Calculated properties

Compound & Symmetry & Case & Theory & Remark & Isotropic hyperfine interaction with the ²⁹Si nucleus [MHz] & Axial spin-dipolar term b of the ²⁹Si A-tensor (A∥ = a_iso + 2b) [MHz] \\
\hline
elemental silicon-I & - & Li_{i}-V_{Si} complex, charge +1, spin 1, about C3v symmetry, nucleus: Si with 4 Si at 2.35 to 2.39 Å, 6.68 Å from the atom with the most spin, mean of 3 alike & PBEsol on HSE06 geometries & the isotropic part lacks core polarization & 0.56 & 0.34 \\
alpha-quartz silicon dioxide & - & Sn_{Si}-Mg_{Si} complex, charge -1, spin 1/2, about C1 symmetry, nucleus: Si with 4 O at 1.61 to 1.62 Å, 5.42 Å from the atom with the most spin & r²SCAN on HSE06 geometries & HSE06, which gave the structure, may spread the hole too far; the isotropic part lacks core polarization & 1.13 & -0.23 \\
4H-carborundum & - & silicon-site vanadium complexed with carbon-site chlorine, 4H polytype, charge -1, spin 3/2, on the hexagonal site of C and the hexagonal site of Si, about Cs symmetry, nucleus: Si with 4 C at 1.85 to 1.90 Å, 2.78 Å from the atom with the most spin, mean of 2 alike & DD-PBE0 on HSE06 geometries & the isotropic part lacks core polarization & -7.84 & 0.78 \\
zinc-blende Si0.5Ge0.5 & F-43m & Ag_{Si} center, an ordered alloy, charge +1, spin 1, about Cs symmetry, nucleus: Si with 4 Ge at 2.37 to 2.40 Å, 4.72 Å from the atom with the most spin, mean of 2 alike & r²SCAN on HSE06 geometries & the isotropic part lacks core polarization & -4.41 & -2.00 \\
β-Si3N4 & P63/m & B on Si's site next to Hf on Si's site, charge 0, spin 1/2, about Cs symmetry, nucleus: Si with 4 N at 1.73 to 1.75 Å, 3.31 Å from the atom with the most spin, mean of 2 alike & r²SCAN on HSE06 geometries & the isotropic part lacks core polarization & 4.04 & -0.41 \\
orthorhombic disilicon dinitride oxide & Cmc2_1 & Ni_{Si} center, charge +1, spin 5/2, about C1 symmetry, nucleus: Si with 1 O at 1.61 Å and 3 N at 1.71 to 1.75 Å, 3.04 Å from the atom with the most spin, mean of 2 alike & DD-PBE0 on HSE06 geometries & the isotropic part lacks core polarization & 5.27 & -0.23 \\
zircon-type hafnium orthosilicate & - & H_{i}-B_{Si} complex, charge -1, spin 1/2, about C1 symmetry, nucleus: Si with 4 O at 1.65 to 1.69 Å, 2.49 Å from the atom with the most spin & HSE06 & this charge is never the stable one; the isotropic part lacks core polarization & -104 & -15.7 \\